First-principles data

Calculations on the (110) surface plane of InTa3 in P4/mmm (12.1 Å slab) with r2SCAN+D3(BJ) yield a D(E) averaged from about 0.2 eV below to about 0.2 eV above E_F of 0.662 states/eV per atom.